ZnSiP<sub>2</sub> in Cm, monoclinic / hybrid DFT (HSE06) / formation energy from the elements: -0.34 eV per atom; vs observed: ZnSiP2 (I-42d): formation enthalpy = -123.9 kJ/mol
NiPt<sub>2</sub>Co in P2/m, monoclinic / hybrid DFT (HSE06) / formation energy from the elements: -0.40 eV per atom
Sr2Sc2O5 in C2/m / DFT (r2SCAN) / formation energy from the elements: -3.42 eV per atom
Sc<sub>3</sub>P<sub>2</sub>Se in Immm, orthorhombic / MACE-MPA-0 (machine-learned potential) / formation energy from the elements: -1.61 eV per atom
Cu<sub>2</sub>YLaO<sub>2</sub>Te<sub>2</sub> in P4mm, tetragonal / DFT-PBEsol / formation energy from the elements: -1.88 eV per atom
AgIrCa<sub>2</sub>C in P4/mmm, tetragonal / PET-OMat-S (machine-learned potential) / formation energy from the elements: -0.32 eV per atom
CuNaS in P6<sub>3</sub>/mmc, hexagonal / SCAN / formation energy from the elements: -0.81 eV per atom
Ca4PoTe3 in Pm-3m / DFT-PBEsol / formation energy from the elements: -1.59 eV per atom
InLiNa<sub>4</sub>O<sub>4</sub> in C2, monoclinic / DFT (r2SCAN) / formation energy from the elements: -1.52 eV per atom
InSr<sub>2</sub>NaI<sub>2</sub>Br<sub>4</sub> in P1, triclinic / DFT-PBEsol / formation energy from the elements: -1.71 eV per atom
ZnRhLa<sub>2</sub>C in P4/mmm, tetragonal / r2SCAN+D3(BJ)+SOC / formation energy from the elements: -0.41 eV per atom
Pd<sub>3</sub>Al in Pm-3m, cubic / DFT-PBEsol / formation energy from the elements: -0.63 eV per atom
HfAg<sub>2</sub>As<sub>2</sub> in P-3m1, trigonal / LAK (remark: doubtful: it includes the strain energy of another functional's geometry) / formation energy from the elements: -0.27 eV per atom
GaLiCs<sub>2</sub>Cl<sub>6</sub> in P-3m1, trigonal / DFT-PBEsol / formation energy from the elements: -1.74 eV per atom
Na<sub>6</sub>OSe<sub>2</sub> in P-3m1, trigonal / SevenNet-l3i5+D3(BJ) (machine-learned potential) / formation energy from the elements: -1.17 eV per atom
InSn in P4/mmm / AM05 / formation energy from the elements: 0.02 eV per atom
InLi<sub>2</sub> in I4/mmm, tetragonal / optB88-vdW / formation energy from the elements: -0.28 eV per atom
ordered Ga<sub>0.4</sub>Sc<sub>0.6</sub>N in R3m, rhombohedral / MACE-MPA-0 (machine-learned potential) / formation energy from the elements: -1.14 eV per atom
RhTlF<sub>6</sub> in R-3, rhombohedral / rev-vdW-DF2 / formation energy from the elements: -1.65 eV per atom
Cu<sub>6</sub>TaTi<sub>2</sub> in P6/mmm, hexagonal / DFT (r2SCAN) / formation energy from the elements: -0.07 eV per atom
PdPt<sub>2</sub>Y in P4/mmm, tetragonal / N12 / formation energy from the elements: -0.93 eV per atom
Hg<sub>2</sub>Ca<sub>2</sub>SiGe in P-6m2, hexagonal / MS0 / formation energy from the elements: -0.48 eV per atom
CuTa<sub>5</sub> in C2/m, monoclinic / hybrid DFT (HSE06) / formation energy from the elements: 0.08 eV per atom
Nb<sub>3</sub>W<sub>2</sub>TiC<sub>3</sub> in R3, rhombohedral / hybrid DFT (HSE06) / formation energy from the elements: -0.53 eV per atom